Simulation summary

- Na2RbSbO4 (#121), +3% biaxial strain in the (001) plane, other dimensions held: DFT (r2SCAN) static k value 7.0
- GeSi2 (#141), +0.8% biaxial strain in the (001) plane: HSEsol calculated bandgap 0.86 eV
- AlNiPtCo2Si (#24), -0.5% biaxial strain in the (100) plane: AM05 D(E) averaged from about 0.4 eV below to about 0.4 eV above EF 1.004 states/eV per atom
- AgSrO2 (#123), +1.6% uniaxial strain along [001]: HISS (remark: without LO-TO splitting) highest phonon wavenumber at q = 0 (without LO–TO splitting) 579 cm^-1
- K3FrCl4 (#65): PET-MAD-S 1.6 (machine-learned potential) volume 35.2 A^3/atom
- TiNbC (#129): WC (remark: doubtful: it includes the strain energy of another functional's geometry) E_form -0.53 eV/atom
- HfAs2O6F2 (#164): RS-DDH calculated bandgap 7.76 eV
- AgPd3Hf2 (#99), -0.5% uniaxial strain along [001]: hybrid DFT (HSE06) volume 17.3 A^3/atom
- LiYC (F-43m): GW (G₀W₀@r²SCAN) calculated direct gap Eg,dir 1.304 eV
- ZnPdLaGe2 (#119): DFT (r2SCAN) volume 19.3 A^3/atom
- CaB2HfO6 (#167), -3.6% biaxial strain in the (0001) plane: DFT (r2SCAN) wavenumber of the lowest-lying optical phonon at the Brillouin zone centre (negative if imaginary) 41.61 cm^-1, ⟨ε∞⟩ 3.186, long-wavelength index of refraction (isotropic average) 1.785, birefringence (ne − no) -0.078
- Ca4Mg2SbAsBi2 (#8): DFT (LDA) calculated bandgap 0.34 eV